Calculations on AuCuTiZr (space group P4mm) with r2SCAN yield a 5d orbital population per Au atom (occupied states) of 9.6 and a barycentre of the filled part of the Au 5d band referenced to the Fermi energy of -5.35 eV.

With r2SCAN, we obtain for IrSe6Ti3 (space group R-3) a mean imaginary part of the interband dielectric function from 800 to 2500 nm of 25.

With r2SCAN, we obtain for Mg6PtZn5 (space group P2/m) a V/N of 16.9 Å³ per atom.

With r2SCAN, we obtain for AgAu6Sn2 (space group C2/m) an interband contribution to ε2 at 3 eV of 7.9 and an interband contribution to ε2 at 5 eV of 5.0.

With r2SCAN, we obtain for CrCu3Pt4 (space group I4/mmm) a density of states at the Fermi level with spin-orbit coupling of 0.58 per eV per atom and a SOC-corrected cohesive energy of 4.71 eV/atom.

Calculations on GeNa2Se4Zr (space group P2/m) with r2SCAN yield an electronic band gap at the r2SCAN level without SOC of 0.38 eV.

With r2SCAN, we obtain for LaMg6Zn4 (space group P-6m2) an unscreened intraband plasma energy of 4.60 eV, a smallest eigenvalue of the unscreened plasma frequency tensor of 4.05 eV, a ħω of the lowest plasmon of 11.71 eV, a plasmonic FOM (−Re ε/Im ε) at 633 nm of 0.61, a solar-weighted absorptance of an optically thick sample of 30 % and a T_vis of a 10 nm film of 19 %.

Calculations on Ag2NaS4U (space group I-4m2) with r2SCAN yield a barycentre of the filled part of the S 3p band referenced to the Fermi energy of -3.26 eV.